DFT results

* ordered ZnSi0.75Ge0.25O3 (space group P-1): MACE-MPA-0 (machine-learned potential) formation energy per atom -2.00 eV per atom
* YCuO3 (space group Pbcm): MACE-MPA-0 (machine-learned potential) formation energy per atom -2.20 eV per atom
* CoPtNi2 (space group I-4m2): DFT (PBEsol) formation energy per atom -0.06 eV per atom
* CeNi2Si2 (space group I4/mmm): DFT (PBEsol) formation energy per atom -0.84 eV per atom
* HgZn5Se2Te4 (space group P3): PBEsol+D3(BJ) (remark: doubtful: it includes the strain energy of another functional's geometry) formation energy per atom -0.32 eV per atom
* RuCo2Cu4Au2 (space group Immm): DFT (PBEsol) formation energy per atom 0.24 eV per atom
* Sn3SiSe5O3 (space group C2): DFT (PBEsol) formation energy per atom -0.48 eV per atom
* Sr2La2O5 (space group Cmce): hybrid DFT (HSE06) formation energy per atom -3.11 eV per atom
* Bi5SbTe9 (space group Cm): DFT-LDA (remark: doubtful: it includes the strain energy of another functional's geometry) formation energy per atom -0.18 eV per atom
* MgBe2S3 (space group Cc): LAK (remark: doubtful: it includes the strain energy of another functional's geometry) formation energy per atom -1.33 eV per atom
* Mg2Sc6O (space group Fm-3m): DFT (r2SCAN) formation energy per atom -0.72 eV per atom
* U4SbPN4 (space group Cmmm): SOGGA formation energy per atom -1.19 eV per atom
* ordered Ge0.8Sn0.2 (space group C2/m): LAK (remark: doubtful: it includes the strain energy of another functional's geometry) formation energy per atom 0.06 eV per atom
* NbRhPt3 (space group Cmcm): DFT (r2SCAN) formation energy per atom -0.59 eV per atom
* BaPbHf2O6 (space group Imm2): hybrid DFT (HSE06) formation energy per atom -3.11 eV per atom
* ordered Zr0.75Ti0.25O2 (space group Cm): SevenNet-l3i5 (machine-learned potential) formation energy per atom -3.23 eV per atom
* Sn2SiGeS4Se4 (space group P-1): r2SCAN+rVV10 (remark: doubtful: it includes the strain energy of another functional's geometry) formation energy per atom -0.40 eV per atom
* MgTi4Rh5 (space group P4/mmm): r2SCAN+SOC (remark: doubtful: it includes the strain energy of another functional's geometry) formation energy per atom -0.81 eV per atom
* V5SeS3 (space group Cm): hybrid DFT (HSE06) (remark: doubtful: it includes the strain energy of another functional's geometry) formation energy per atom -0.99 eV per atom
* ZrPtS3Te (space group P3m1): hybrid DFT (HSE06) (remark: doubtful: it includes the strain energy of another functional's geometry) formation energy per atom -1.06 eV per atom
* Ba2PtAs2 (space group C2/m): DFT (r2SCAN) formation energy per atom -1.18 eV per atom
* ordered AlAs0.375P0.125Sb0.5 (space group R-3m): DFT (PBEsol) formation energy per atom -0.12 eV per atom
* Ti3FeIr2 (space group P4/mmm): BLYP (remark: doubtful: it includes the strain energy of another functional's geometry) formation energy per atom -0.72 eV per atom
* La8AgSn2 (space group C2/m): BEEF-vdW (remark: doubtful: it includes the strain energy of another functional's geometry) formation energy per atom -0.33 eV per atom